polar orthorhombic (Pca21) ZrO₂ with Sr on 6.25% of the cation sites and compensating vacancies on 3.12% of the O sites, with the dopants filling adjacent cation planes in turn, normal to the polar phase's b axis, Zr₃₀Sr₂O₆₂ cell at its equilibrium lattice parameters
functional: r2SCAN+rVV10
Born effective charge Z* of Sr (average): 2.62 e
Born effective charge Z* of Zr (average): 5.31 e
Born effective charge Z* of O (average): -2.65 e

monoclinic (P21/c) Hf0.5Zr0.5O2 with Sr on 6.25% of the cation sites and compensating vacancies on 3.12% of the O sites, stress-free, one quasi-random Hf15Zr15Sr2O62 cell
functional: r2SCAN+rVV10
Born effective charge Z* of Sr (average): 2.67 e
Born effective charge Z* of Hf (average): 5.13 e
Born effective charge Z* of Zr (average): 5.19 e
Born effective charge Z* of O (average): -2.58 e

Sr-doped tetragonal (P42/nmc) Hf₀.₅Zr₀.₅O₂ with Sr on 3.12% of cation sites and compensating vacancies on 1.56% of O sites, polar-phase (001) in-plane lattice, ε_∥ = 0%, this phase in its lowest-energy epitaxial orientation, single quasirandom Zr₁₆Hf₁₅SrO₆₃ supercell
functional: r2SCAN+rVV10
remark: the tetragonal cell is distorted, and is tetragonal only on average
Born effective charge Z* of Sr (average): 2.60 e
Born effective charge Z* of Hf (average): 5.23 e
Born effective charge Z* of Zr (average): 5.35 e
Born effective charge Z* of O (average): -2.65 e

strontium and molybdenum co-doped ZrO₂, monoclinic P21/c polymorph, 3.12% and 3.12% of cation sites respectively, σ = 0, single SQS configuration, Zr₃₀SrMoO₆₄
functional: r2SCAN+rVV10
Born effective charge Z* of Sr (average): 2.63 e
Born effective charge Z* of Zr (average): 5.33 e
Born effective charge Z* of Mo (average): 6.46 e
Born effective charge Z* of O (average): -2.64 e

t-phase (P42/nmc) HfO₂ containing 6.25 at.% Sr on a cation basis and compensating V_O on 3.12% of the O sites, with Sr successively filling adjacent cation planes parallel to (001) of the polar phase, Hf₃₀Sr₂O₆₂ cell at its equilibrium lattice parameters
functional: r2SCAN+rVV10
remark: the tetragonal cell is distorted, and is tetragonal only on average
Born effective charge Z* of Sr (average): 2.60 e
Born effective charge Z* of Hf (average): 5.20 e
Born effective charge Z* of O (average): -2.60 e

cation-codoped polar orthorhombic ZrO₂ containing Sr (6.25% of cation sites) and Mo (6.25% of cation sites), σ = 0, single SQS configuration, Zr₂₈Sr₂Mo₂O₆₄
functional: r2SCAN+rVV10
Born effective charge Z* of Sr (average): 2.64 e
Born effective charge Z* of Zr (average): 5.42 e
Born effective charge Z* of Mo (average): 6.41 e
Born effective charge Z* of O (average): -2.65 e

Sr-doped tetragonal (P42/nmc) HfO₂ with Sr on 3.12% of cation sites and compensating vacancies on 1.56% of O sites, polar-phase (001) in-plane lattice, ε_∥ = -2%, this phase in its lowest-energy epitaxial orientation, single quasirandom Hf₃₁SrO₆₃ supercell
functional: r2SCAN+rVV10
remark: the tetragonal cell is distorted, and is tetragonal only on average
Born effective charge Z* of Sr (average): 2.61 e
Born effective charge Z* of Hf (average): 5.21 e
Born effective charge Z* of O (average): -2.60 e

strontium-doped ZrO₂, monoclinic P21/c polymorph, 3.12% cation-site substitution, 1.56% of O sites vacant as compensation, polar-phase (001) in-plane lattice, ε_∥ = +1%, this phase in its lowest-energy epitaxial orientation, single quasirandom Zr₃₁SrO₆₃ supercell
functional: r2SCAN+rVV10
Born effective charge Z* of Sr (average): 2.67 e
Born effective charge Z* of Zr (average): 5.27 e
Born effective charge Z* of O (average): -2.63 e

polar orthorhombic Hf₀.₅Zr₀.₅O₂ (space group 29) with cation-site Sr at 3.12% and compensating O vacancies on 1.56% of the O sublattice, σ = 0, single SQS configuration, Zr₁₆Hf₁₅SrO₆₃
functional: r2SCAN+rVV10
Born effective charge Z* of Sr (average): 2.65 e
Born effective charge Z* of Hf (average): 5.23 e
Born effective charge Z* of Zr (average): 5.30 e
Born effective charge Z* of O (average): -2.63 e

strontium-doped Hf₀.₅Zr₀.₅O₂, monoclinic P21/c polymorph, 6.25% cation-site substitution, 3.12% of O sites vacant as compensation, polar-phase (001) in-plane lattice, ε_∥ = -2%, this phase in its lowest-energy epitaxial orientation, single quasirandom Hf₁₅Zr₁₅Sr₂O₆₂ supercell
functional: r2SCAN+rVV10
Born effective charge Z* of Sr (average): 2.69 e
Born effective charge Z* of Hf (average): 5.14 e
Born effective charge Z* of Zr (average): 5.20 e
Born effective charge Z* of O (average): -2.59 e